Compound	Symmetry	System	Functional	Result	lab value
Fe (elemental iron)	#139	ε_biax = +1% in the (001) plane	vdW-DF-C09	average DOS within approximately ±0.4 eV of the Fermi level 1.361 states/eV per atom; largest on-site spin moment 1.438 Bohr magnetons	unstrained Fe (γ (fcc), Fm-3m): ordered moment 0.7 μB (for Fe, approximate, metastable γ-Fe at low temperature)
Cu2TeSe	P-6m2	-	GGA-PBEsol	average DOS within approximately ±0.4 eV of the Fermi level 0.349 states/eV per atom	-